First-principles data

Formula	Space group	Case	Functional	Remark	Result
WMo$_{3}$O$_{12}$	Pm	-0.75% strain applied along the [100] axis	HSE06@PBE	-	calculated bandgap energy 2.85 eV
SnSi5Ge6	P3m1	-	DFT (PBEsol)	-	volume per atom 22.3 A^3/atom
stannite-type CFTSe	-	(001)-plane biaxial strain: +0.5%	DFT (PBEsol)	-	volume per atom 22.3 A^3/atom
GeMoP$_{2}$F$_{4}$	Amm2	-	PET-MAD-S 1.6+D3(BJ) (machine-learned potential)	-	E$_{form}$ -1.22 eV atom⁻¹
Ti2CoSi	F-43m	+1% biaxial strain in the (001) plane	DFT (LDA)	-	volume per atom 12.9 A^3/atom
ScInN$_{2}$	R$\bar{3}$m	-	DFT (LDA)	-	electron band mass 0.69 m_0
Cs$_{2}$Tl$_{2}$I$_{3}$Cl$_{3}$	R3m	(0001)-plane biaxial strain: -0.5%	HSE06@PBE	-	calculated direct band gap 1.623 eV
Ge$_{2}$SiN$_{4}$	Imma	sheared by +3.6% between the [001] and [100] axes	DFT (LDA)	-	electron band mass 0.36 m_0
TiC$_{3}$O$_{8}$	C2	-	DFT (r2SCAN)	-	volume per atom 8.9 A^3/atom
AlB5N6	P-62m	-1.5% uniaxial strain along [1-100]	rev-vdW-DF2	-	volume per atom 9.5 A^3/atom
H$_{2}$Zn$_{2}$SiO$_{5}$	Imm2	-	HSE06@PBE	-	calculated bandgap energy 5.25 eV
CrMoN$_{2}$	R$\bar{3}$m	-	MACE-MPA-0 (machine-learned potential)	not the ground state	G$_{H}$ 87.94 GPa; isotropic Young's modulus in the Voigt–Reuss–Hill (VRH) scheme 232.8 GPa; C$_{11}$ 378.9 GPa; C$_{12}$ 172.4 GPa; C$_{13}$ 161.7 GPa; C$_{33}$ 266.1 GPa